First-principles data

rhombohedral Li4Fe3AlO8 in No. 166 by HSE06 hybrid DFT => density 4.12 g/cm³, energy above competing phases 40 meV/atom
Ti4Fe3Rh in P4/mmm by r2SCAN meta-GGA => density 7.07 g/cm³, energy above competing phases 4 meV/atom, cohesive energy 5.16 eV/atom, states at Fermi level 0.44 per eV per atom
hexagonal LaNi3Rh2 in No. 191 by r2SCAN meta-GGA => density 9.33 g/cm³, energy above competing phases 109 meV/atom, cohesive energy 5.05 eV/atom, states at Fermi level 0.82 per eV per atom
tetragonal Li2SrP2 in No. 139 by LAK => density 2.90 g/cm³, energy above competing phases -10 meV/atom